r²SCAN run on Gd4Mg3Co2 (P2/m) finished: calculated E_g = 0.00 eV
r²SCAN run on Ir5Sn7 (I4mm) finished: calculated E_g = 0.00 eV
r²SCAN+rVV10 run on MnOF (Pmmn) finished: calculated E_g = 0.00 eV
vdW-DF-cx run on LaOsI (P-3m1) finished: calculated E_g = 0.00 eV
HSE06 run on Rb2MgSiS4 (I-42d) finished: calculated E_g = 3.41 eV
r²SCAN run on Ti3Sn (Pm-3n), spin-paired calculation finished: calculated E_g = 0.00 eV
HSE06 run on KAlH2 (Cmcm) finished: calculated E_g = 1.77 eV
DD-r²SCANH with spin-orbit coupling run on sulvanite-type Cu3NbTe4 finished: calculated E_g = 1.58 eV
HSE06 run on Sr2Hf2Ta2O11 (P-1) finished: calculated E_g = 5.09 eV
HSE06 run on KAg3BaS3 (P-6c2) finished: calculated E_g = 2.78 eV
HSE06 run on K3AlO3 (C2/m) finished: calculated E_g = 4.60 eV
r²SCAN run on WON (P21/m) finished: calculated E_g = 0.00 eV